Simulation summary

Formula, Space group, System, observed, Functional, Remark, Work function [eV]
YCo₂Zn, R3m, "(11-20) facet, film 6.0 angstroms in thickness", -, HISS, doubtful, 3.7
Y₂CoAl₄Ge₂, -, "film, in (001) orientation,, thickness t ≈ 10 Å (ordered-cell indices)", -, BEEF-vdW, -, 3.0
La₃Co, Pnma, "(100) facet, film 10.4 angstroms in thickness", -, PBEsol, -, 3.1
Sc₃Se, I-4, "(100) facet, film 11.0 angstroms in thickness", -, PBEsol, -, 3.0
NiAgCu2Al6, P3m1, "(11-20) surface, 6.2 Å film", -, r²SCAN+rVV10, -, 4.7
Zr₂V₃Pt, P6₃/mmc, "(10-10) facet, film 4.4 angstroms in thickness", -, PBEsol, -, 3.4
FeCoSn₄, I422, "(100) facet, film 12.6 angstroms in thickness", -, PBEsol, -, 4.3
LaIr₂Al₂, P4/nmm, "(100) facet, film 12.8 angstroms in thickness", -, MS-B86bl, -, 3.8
LiLaAg2P2, P-3m1, "(10-10) surface, 7.4 Å film", -, PBEsol, doubtful, 4.5
MnPt₂Ni₉, -, "film, in (0001) orientation,, approximately 12 Å thick, {111} in cubic notation, with palladium replacing the outermost nickel", -, HISS, doubtful, 5.0
FePd₃, R-3m, "(11-20) facet, film 5.4 angstroms in thickness", -, HSE06, "doubtful: the cells may be in different spin or electronic states, so their differences needn't come from the stated change", 4.7
W₄Rh₅Zn, P4/mmm, "(101) facet, film 8.2 angstroms in thickness", -, r2SCAN, -, 4.3
BaIrGa₂, P6₃/mmc, "(10-10) facet, film 3.7 angstroms in thickness", -, SG4, doubtful, 3.1
Hf2Au8Zn, Immm, "(010) surface, 9.8 Å film", -, r²SCAN+SOC, -, 4.9
SrAg₂GeSi, I4mm, "(100) facet, film 8.7 angstroms in thickness", -, HSE06, -, 3.7
Pr₂Pt₂In, P4/mbm, "(100) facet, film 3.9 angstroms in thickness", -, PBEsol, -, 2.4
VWGe4, C2/m, "(110) surface, 6.1 Å film", -, r2SCAN, -, 4.8
AlB2-type hafnium diboride, -, "(11-20) facet, film 9.4 angstroms in thickness", HfB2 (P6/mmm): work function 3.6 eV (298 K), r2SCAN, -, 4.3
CoNi₄, I4/m, "(110) facet, film 3.9 angstroms in thickness", -, r²SCAN+SOC, -, 4.3
UPS, P4/nmm, "(100) surface, 3.7 Å film", -, PBEsol+D4, -, 4.4
Ti₃MoIr₂, Cmmm, "(100) facet, film 6.5 angstroms in thickness", -, r2SCAN, -, 4.7
ZrTa2Nb3, P4/mmm, "(110) surface, 9.3 Å film", -, r2SCAN, -, 4.5
La₆In₂Sb, P-62m, "(10-10) facet, film 7.5 angstroms in thickness", -, HSE06, -, 3.1
AuCu₂Zn, I4/mmm, "(100) facet, film 5.6 angstroms in thickness", -, r2SCAN, -, 4.6